Calculated properties

InS, 2D slab, uniaxially strained in-plane by +3.2%, normal to a shortest lattice vector, remaining dimensions unchanged by GGA-PBEsol => ionization potential 6.28 eV
PtSe2, 2D slab by r²SCAN => ionization potential 5.95 eV
GeSSe, 2D slab by optB88-vdW (remark: doubtful) => ionization potential 5.94 eV
In2TeSe, 2D slab by PW91 (remark: doubtful) => ionization potential 5.41 eV
GeSb2SeTe3, 2D slab, +1% uniaxial strain along the shortest lattice vector by DFT-LDA (remark: doubtful) => ionization potential 5.24 eV
MoSe2, sheet, -2.4% uniaxial strain in its plane, at right angles to a shortest lattice vector by GGA-PBEsol => ionization potential 5.32 eV
AsSbI6, 2D slab by GGA-PBEsol => ionization potential 6.01 eV
WTe2, 2D slab, +1.5% uniaxial strain along the shortest lattice vector by HSE06@PBE => ionization potential 4.78 eV